DFT results

TaS3 (tantalum trisulphide) [C2/m], r2SCAN-optimized geometry with lattice parameters b < c < a / DFT-HSE06 (remark: without dispersion, so weakly bound layers or chains may lie too far apart) / mean Fermi velocity 6.74 ×10⁵ m/s
Nb7B4C4 [Immm], relaxed using the r2SCAN functional, a the shortest axis and c the longest / LAK / mean Fermi velocity 5.99 ×10⁵ m/s